DFT results

PET-OMat-S (machine-learned potential) gives the point defect V<sub>Nd</sub><sup>×</sup> in a sheet of LaNdTe<sub>6</sub> (32-atom cell, from the pure elements) a formation energy E<sub>f</sub> of 5.49 eV.
optB88-vdW predicts that Zn<sub>2</sub>Ni<sub>7</sub>CoLa<sub>2</sub> (P-6m2) has a mean density of states in a window of roughly ±0.4 eV centred on E<sub>F</sub> of 0.872 states/eV per atom, a DOS spin polarization near E<sub>F</sub> of -24.18 % and a largest on-site spin moment of 0.849 μB.
PBE gives an isolated sheet of ZrTi<sub>3</sub>Se<sub>7</sub>Te a mean density of states in a window of roughly ±0.4 eV centred on E<sub>F</sub> of 0.294 states/eV per atom.
r²SCAN gives Pb2TeS (R-3m) (remark: doubtful: it includes the strain energy of another functional's geometry) an enthalpy of formation of -0.58 eV atom⁻¹.
RPBE+D3 predicts that CdSn5O6 (Pmm2) (remark: doubtful: it includes the strain energy of another functional's geometry) has an enthalpy of formation of -1.13 eV atom⁻¹.
PBE gives a Sb<sub>4</sub>SeTe<sub>5</sub>(010) slab (Cm) (4.2 Å film) a surface energy per unit area of 0.13 J m⁻².
PBEsol gives the point defect Al<sub>Mg</sub> (site 1 of 3) in Zn<sub>5</sub>Mg<sub>3</sub>O<sub>8</sub> (P3m1) (1 in 9) a substitution energy E<sub>sub</sub> of -0.17 eV.
r²SCAN predicts that AlTi<sub>6</sub>SiC<sub>4</sub> (P-6m2) has a mean density of states in a window of roughly ±0.4 eV centred on E<sub>F</sub> of 0.298 states/eV per atom.